Calculated properties

We ran LDA on monoclinic ordered Ta0.5Nb0.5N (space group #8) (+2.4% uniaxial strain along [001]) and found that its longest center-to-vertex distance in the Nb coordination polyhedron is 2.166 Å and its mean strain normal to the load axis is -0.606 %.
We ran r2SCAN on tetragonal In2MgO6Ti (space group #123) and found that its electronic density of states near the Fermi level (within about 0.2 eV) is 0.164 states/eV per atom.
When trigonal lutetium trifluoride (LuF3) (space group #165) (+3.6% uniaxial strain along [0001]) is calculated with MACE-MPA-0 (machine-learned potential), the total energy per atom referenced to zero strain is 7.203 meV/atom and the σ (uniaxial, tension positive) is 5.295 GPa.
We ran HSE06@PBE on 1T-tin(IV) selenide (-2% uniaxial strain along [1-100]) and found that its calculated band gap Eg is 0.83 eV. Experiment gives unstrained SnSe2 (P-3m1) a band gap of 1.0 eV.